First-principles data

Hf4RhZn (P4/mmm), +3% biaxial strain in the (001) plane by DFT-r2SCAN (remark: without LO-TO splitting) => top zone-centre optical mode 173 cm-1